Simulation summary

We ran PBEsol ΔSCF on r2SCAN+rVV10 geometries on a surface Si atom (bonded to H and 3 Si; 0.3 Å below the adsorbate-free surface's top heavy atom) beside reacted HI (split into I (on Si) and H (on Si)) on bare Si(100) p(2×2) surface with tilted dimers (coverage 0.85 per nm²) (remark: its lab check passed, but had no case like this; other products may be lower) and found that its Si 2p3/2 XPS peak position on a binding-energy scale zeroed at the adsorbate-free surface's vacuum level and calibrated with one measured line is 104.63 eV and its E_B(Si 2p3/2) − E_B(substrate Si 2p3/2) is 0.29 eV.